Computed values

Crystal	Symmetry	System	experiment	Theory	Theoretical electronic band gap [eV]
K<sub>2</sub>TeI<sub>4</sub>	P4/mmm, No. 123	-	-	HSE06	1.62
Cs<sub>2</sub>SiP<sub>2</sub>	Ibam, No. 72	-	-	HSE06	2.04
beryllium scandium sulfide BeSc<sub>2</sub>S<sub>4</sub>	Fd-3m, No. 227	-	-	HSE06	1.43
magnesium indium gallium telluride MgInGaTe<sub>4</sub>	I-4, No. 82	-	-	r2SCAN+rVV10	1.72
barium lead titanium oxide Ba<sub>2</sub>PbTiO<sub>6</sub>	Fm-3m, No. 225	-	-	r2SCAN	1.95
ordered LiBa<sub>0.75</sub>Sr<sub>0.25</sub>F<sub>3</sub>	Im-3m, No. 229	-	-	HSE06	8.90
CuAlGeTe<sub>4</sub>	I-4, No. 82	-	-	HSE06	0.78
Ti<sub>2</sub>O<sub>3</sub>S	C2, No. 5	start: r²SCAN	-	GW (G₀W₀@r2SCAN)	1.56
laurionite-type lead hydroxybromide	-	-	-	r2SCAN	3.61
bismuth telluroiodide	P3m1, No. 156	-	optical gap 0.39 eV (295 K, absorption)	vdW-DF3-opt2	1.09
lithium copper cobalt oxide Li<sub>5</sub>Cu<sub>3</sub>Co<sub>2</sub>O<sub>10</sub>	C2/m, No. 12	-	-	r2SCAN+U	1.03
cesium iridium rhenium oxide Cs<sub>2</sub>IrReO<sub>8</sub>	I-42m, No. 121	-	-	r2SCAN	1.08
antifluorite K2O	Fm-3m	-	-	HSE06	3.09
mercury lead phosphide HgPb<sub>2</sub>P<sub>2</sub>	P-3m1, No. 164	-	-	HSE06	0.40
rubidium sodium lutetium fluoride RbNa<sub>2</sub>LuF<sub>6</sub>	P4<sub>2</sub>, No. 77	-	-	r2SCAN	6.40
LuZrO3Cl	P4/nmm	-	-	HSE06	5.28